Task: estimate the r²SCAN+rVV10 shifted to the HSE06 gap result for C3H9ClN2O2 (#4).
Answer: lowest photon energy with direct absorption coefficient α_dir ≥ 1 μm⁻¹ 6.68 eV, calculated energy difference ΔE (absorption onset minus band gap) 0.04 eV, lowest photon energy with direct absorption coefficient α_dir ≥ 10 μm⁻¹ 6.74 eV, direct contribution to the absorption coefficient at 589 nm 0.00 per μm and η_max of an ideal 0.5 μm thick solar cell (direct transitions only) 0.0 %

Task: estimate the r²SCAN result for BaSrHg4 (P6/mmm).
Answer: ε1 at 633 nm -6.9 and imaginary relative permittivity (2nk) at 633 nm 12